Computed values

| compound | space group | system | theory | IP [eV] |
|---|---|---|---|---|
| Fe2P2O7 | C2/m, #12 | (010) surface plane, 4.0 Å film | r2SCAN | 4.7 |
| Cd2HgO3 | R-3m | (11-20) surface, 3.4 Å film | PBEsol | 5.6 |